r2SCAN shifted to the HSE06 gap run on hexagonal LaTeF (P63/mmc, No. 194) finished: calculated optical absorption onset relative to E_g = 0.08 eV, direct absorption onset at α = 10 μm⁻¹ = 2.84 eV, 589 nm absorption coefficient due to k-conserving transitions = 2.0 per μm, ideal PCE at 0.5 μm absorber thickness (direct transitions only) = 25.2 %
r2SCAN+U shifted to the HSE06 gap run on monoclinic Cr3AgO8 (C2/m, No. 12) finished: calculated optical absorption onset relative to E_g = 0.04 eV, direct absorption onset at α = 10 μm⁻¹ = 2.63 eV, 589 nm absorption coefficient due to k-conserving transitions = 0.00 per μm, ideal PCE at 0.5 μm absorber thickness (direct transitions only) = 13.7 %
r2SCAN shifted to the HSE06 gap run on trigonal HgKRbF6 (P3m1, No. 156) finished: calculated optical absorption onset relative to E_g = 0.07 eV, direct absorption onset at α = 10 μm⁻¹ = 2.65 eV, 589 nm absorption coefficient due to k-conserving transitions = 0.00 per μm, ideal PCE at 0.5 μm absorber thickness (direct transitions only) = 9.1 %
r2SCAN shifted to the HSE06 gap+SOC run on monoclinic MgPbI4 (C2/m, No. 12) finished: calculated optical absorption onset relative to E_g = 0.21 eV, direct absorption onset at α = 10 μm⁻¹ = 3.01 eV, 589 nm absorption coefficient due to k-conserving transitions = 0.00 per μm, ideal PCE at 0.5 μm absorber thickness (direct transitions only) = 7.6 %
r2SCAN+rVV10 shifted to the HSE06 gap run on rhombohedral CaSrPo2 (R-3m, No. 166) finished: calculated optical absorption onset relative to E_g = 0.35 eV, direct absorption onset at α = 10 μm⁻¹ = 2.89 eV, 589 nm absorption coefficient due to k-conserving transitions = 0.00 per μm, ideal PCE at 0.5 μm absorber thickness (direct transitions only) = 10.7 %
r2SCAN shifted to the HSE06 gap run on rhombohedral PtPdSr2O6 (R-3, No. 148) finished: calculated optical absorption onset relative to E_g = 0.03 eV, direct absorption onset at α = 10 μm⁻¹ = 1.53 eV, 589 nm absorption coefficient due to k-conserving transitions = 60 per μm, ideal PCE at 0.5 μm absorber thickness (direct transitions only) = 32.0 %
r2SCAN+rVV10 shifted to the HSE06 gap run on orthorhombic GaScSr2Te5 (Cmc21, No. 36) finished: calculated optical absorption onset relative to E_g = 0.04 eV, direct absorption onset at α = 10 μm⁻¹ = 2.53 eV, 589 nm absorption coefficient due to k-conserving transitions = 6.9 per μm, ideal PCE at 0.5 μm absorber thickness (direct transitions only) = 30.6 %
r2SCAN+U shifted to the HSE06 gap run on triclinic TlMoAs2O8 (P-1, No. 2) finished: calculated optical absorption onset relative to E_g = 0.09 eV, direct absorption onset at α = 10 μm⁻¹ = 3.56 eV, 589 nm absorption coefficient due to k-conserving transitions = 2.0 per μm, ideal PCE at 0.5 μm absorber thickness (direct transitions only) = 24.2 %
r2SCAN shifted to the HSE06 gap run on monoclinic AuPdF6 (P21/c, No. 14) finished: calculated optical absorption onset relative to E_g = 0.58 eV, direct absorption onset at α = 10 μm⁻¹ = 2.36 eV, 589 nm absorption coefficient due to k-conserving transitions = 0.00 per μm, ideal PCE at 0.5 μm absorber thickness (direct transitions only) = 12.7 %
r2SCAN+rVV10 shifted to the HSE06 gap run on orthorhombic ZrZnBa2S5 (Cmc21, No. 36) finished: calculated optical absorption onset relative to E_g = 0.42 eV, direct absorption onset at α = 10 μm⁻¹ = 3.30 eV, 589 nm absorption coefficient due to k-conserving transitions = 0.36 per μm, ideal PCE at 0.5 μm absorber thickness (direct transitions only) = 14.0 %
r2SCAN+rVV10 shifted to the HSE06 gap run on hexagonal CaBaAsH (P63mc, No. 186) finished: calculated optical absorption onset relative to E_g = 0.07 eV, direct absorption onset at α = 10 μm⁻¹ = 2.79 eV, 589 nm absorption coefficient due to k-conserving transitions = 0.00 per μm, ideal PCE at 0.5 μm absorber thickness (direct transitions only) = 12.8 %
r2SCAN shifted to the HSE06 gap+SOC run on CsLiCeTe3 (P21/m) finished: calculated optical absorption onset relative to E_g = 0.22 eV, direct absorption onset at α = 10 μm⁻¹ = 1.76 eV, 589 nm absorption coefficient due to k-conserving transitions = 22 per μm, ideal PCE at 0.5 μm absorber thickness (direct transitions only) = 26.3 %
r2SCAN shifted to the HSE06 gap+SOC run on ZnIn2Te4 (P-42m) finished: calculated optical absorption onset relative to E_g = 0.15 eV, direct absorption onset at α = 10 μm⁻¹ = 2.32 eV, 589 nm absorption coefficient due to k-conserving transitions = 6.0 per μm, ideal PCE at 0.5 μm absorber thickness (direct transitions only) = 28.3 %
r2SCAN+U shifted to the HSE06 gap run on V4O7F5 (P1) finished: calculated optical absorption onset relative to E_g = 0.03 eV, direct absorption onset at α = 10 μm⁻¹ = 2.94 eV, 589 nm absorption coefficient due to k-conserving transitions = 0.00 per μm, ideal PCE at 0.5 μm absorber thickness (direct transitions only) = 11.4 %
r2SCAN shifted to the HSE06 gap run on tetragonal Ni4Ti3Sb4 (I-42m, No. 121) finished: calculated optical absorption onset relative to E_g = 0.49 eV, direct absorption onset at α = 10 μm⁻¹ = 1.63 eV, 589 nm absorption coefficient due to k-conserving transitions = 65 per μm, ideal PCE at 0.5 μm absorber thickness (direct transitions only) = 17.7 %
r2SCAN+U shifted to the HSE06 gap run on triclinic Cr2AgO6 (P-1, No. 2) finished: calculated optical absorption onset relative to E_g = 0.16 eV, direct absorption onset at α = 10 μm⁻¹ = 2.22 eV, 589 nm absorption coefficient due to k-conserving transitions = 6.5 per μm, ideal PCE at 0.5 μm absorber thickness (direct transitions only) = 22.0 %